Simulation summary

Formula & Symmetry & System & Functional & M$_{tot}$(host cell + one N atom) − M$_{tot}$(host cell) [Bohr magnetons] \\
\hline
cubic Ti$_{3}$Cu$_{2}$Ga & Fd$\bar{3}$m & N$_\text{i}$ & r2SCAN & -0.76 \\